{"compound": "ordered Hf0.5Zr0.5O2", "space_group": "Pc", "system": "Ga dopant on a Hf site, polar orthorhombic phase, Hf and Zr in alternate (001) planes, charge -2, spin 1/2, about C1 symmetry, nucleus: Zr with 7 O at 2.01 to 2.29 Å, 3.46 Å from the atom with the most spin", "method": "hybrid DFT (HSE06)", "remark": "this charge is never the stable one; the isotropic part lacks core polarization", "b(⁹¹Zr) (axial hf coupling, A∥ = a + 2b) [MHz]": -0.61}
{"compound": "Ru(C6H6) on Ru(10-15)", "method": "rev-vdW-DF2", "Bader net charge Q_ads [e]": -0.19, "ΔΦ_ads at an area of 1.35 nm² per adsorbate [eV]": -0.64, "top harmonic vibrational frequency of the adsorbed species [cm-1]": 3079}
{"compound": "niobium(II) sulfide", "space_group": "P-6m2", "method": "DFT (r2SCAN)", "remark": "not checked against measurements", "square of the intraband plasma energy along the a axis [eV²]": 30.2, "squared Drude plasma frequency (ħω_p)² along c [eV²]": 50.8}
{"compound": "P4mm-BaTiO3 (bulk crystal)", "system": "at -0.6% biaxial strain in its (001) plane", "method": "HSE06 on r2SCAN+rVV10 geometries", "remark": "not checked against measurements", "computed band gap [eV]": 3.35}